Simulation summary

r2SCAN+rVV10 run on trigonal SrCd(OH)₂Cl₂ (space group P3m1) finished: ab-plane effective electron mass = 0.41 m0, m_e*[001] = 0.67 m0